First-principles data

K3RbCdP2 (space group R3m) by PET-OMat-S (machine-learned potential) => incompressibility 15 GPa
V₄ZnC₂S (space group P6̄m2) by PET-MAD-S 1.6 (machine-learned potential) => incompressibility 149 GPa
Ti3MoSi4 (space group Cmc21) by MACE-MPA-0 (machine-learned potential) => incompressibility 150 GPa
RbY2TlS4 (space group P-6m2) by MACE-MPA-0 (machine-learned potential) => incompressibility 41 GPa
Mn₂V₂Cr₃Ru (space group Pmmm) by DFT-r2SCAN (remark: doubtful) => incompressibility 145 GPa
Ta₇NbN₆ (space group C2/m) by DFT-r2SCAN => incompressibility 325 GPa
Ag3Cu4 (space group I4/mmm) by EAM (force field) => incompressibility 128 GPa
Cu₂Fe₂Co₂Sn₃Ge (space group Pmm2) by DFT-PBEsol => incompressibility 139 GPa
Ti₄CSb₂ (space group I4/mmm) by DFT-PBEsol => incompressibility 124 GPa
Mg₂Hg₄S₂TeSe₃ (space group P1) by DFT-r2SCAN => incompressibility 50 GPa
VPd (space group P4/nmm) by PET-OMat-S (machine-learned potential) => incompressibility 179 GPa
Nb₃Mo₁₃ (space group Pm3̄m) by MACE-MPA-0 (machine-learned potential) => incompressibility 301 GPa
YPtGa₄ (space group Cmcm) by PET-MAD-S 1.6 (machine-learned potential) => incompressibility 91 GPa
AgPdZnSi₂ (space group C2) by DFT-PBEsol => incompressibility 113 GPa
Cu₂Al₂Se₂TeS (space group P1) by PET-OMat-S (machine-learned potential) => incompressibility 63 GPa
Ta₆Cu₃Pd (space group Amm2) by EAM (force field) => incompressibility 136 GPa
Ti3Mo2Pt (space group P4/mmm) by PET-OMat-S (machine-learned potential) => incompressibility 175 GPa
HfSn₂GeO₈ (space group Immm) by SevenNet-0 (machine-learned potential) => incompressibility 178 GPa
InAl₂NP₂ (space group Imm2) by DFT-PBEsol => incompressibility 100 GPa
LuAu₃ (space group Pmmn) by PET-OMat-S (machine-learned potential) => incompressibility 112 GPa
Ca₂PdPtAu₂Al₄ (space group Amm2) by DFT-HSE06 => incompressibility 85 GPa
In5GaSb6 (space group C2) by MACE-MPA-0 (machine-learned potential) => incompressibility 42 GPa
Sr2BiSbO6 (space group R3) by DFT-PBEsol => incompressibility 102 GPa
Ca₆La₃AlGa₂N₃ (space group C2/m) by DFT-r2SCAN => incompressibility 58 GPa
RbSr₂BiO₅ (space group Immm) by DFT-PBEsol => incompressibility 85 GPa
Li2IrI2Br4 (space group C2/m) by rVV10 => incompressibility 20 GPa
CuCdGaS₃ (space group Cm) by DFT-r2SCAN => incompressibility 73 GPa
Ti₃GaC (space group Cmcm) by SevenNet-l3i5 (machine-learned potential) => incompressibility 114 GPa
FeCo₄Pd₆Cu (space group Pmm2) by EAM (force field) => incompressibility 182 GPa
Rh₄Pt₅ (space group I4/mmm) by DFT-r2SCAN => incompressibility 277 GPa
Ti₃VRu₈Ni₄ (space group I4/mmm) by PET-OMat-S (machine-learned potential) => incompressibility 224 GPa
Cd₅SSe₂Te₂ (space group Cm) by Stillinger-Weber (force field) => incompressibility 49 GPa